DFT results

Sc5Ga3N8 [Cmm2] / mBEEF (remark: doubtful) / conduction-band effective mass: 0.50 mₑ
BaP2O4H4 [Ccce], +1% uniaxial strain along [001] / MS-B86bl / conduction-band effective mass: 0.73 mₑ
CCl2F3I [Cmce], under uniaxial strain of -1.2% in the [001] direction / rVV10 (remark: doubtful) / conduction-band effective mass: 1.29 mₑ
C12H12Cl4N2Pd [P-1] / r²SCAN+D3(BJ) / conduction-band effective mass: 1.02 mₑ
Ga3SbSe2Te4 [Pm] / rev-vdW-DF2 (remark: doubtful) / conduction-band effective mass: 0.31 mₑ
Sc2S3 [Fddd], at a pressure of 1 GPa / r²SCAN (remark: doubtful) / conduction-band effective mass: 0.47 mₑ
orthorhombic SrSnO3 [Pnma] / r²SCAN+D3(BJ)-ATM / conduction-band effective mass: 0.36 mₑ
C4H4GaI3N2 [P-1] / LDA / conduction-band effective mass: 5.07 mₑ
Pb2CdSnS4 [R-3m] / BEEF-vdW / conduction-band effective mass: 0.19 mₑ
PS3F [Pc], +3.6% biaxial strain in the (100) plane / rev-vdW-DF2 / conduction-band effective mass: 1.25 mₑ
Zn2SSe [R3m], at a pressure of 3 GPa / GLLB-SC / conduction-band effective mass: 0.17 mₑ
Y2SnTe4 [Cm], at a pressure of 1.5 GPa / GLLB-SC / conduction-band effective mass: 0.36 mₑ
Bi2S3O10 [C2/c], on the lattice of Bi2Se3O10 / r²SCAN / conduction-band effective mass: 1.80 mₑ
Sr2MgI6 [C2/m] / LDA / conduction-band effective mass: 0.34 mₑ
GeMg3O4 [R-3m] / vdW-DF-C09 / conduction-band effective mass: 1.02 mₑ
β-Al2TiO5, +1.2% isotropic strain within the (001) plane / PBEsol / conduction-band effective mass: 2.64 mₑ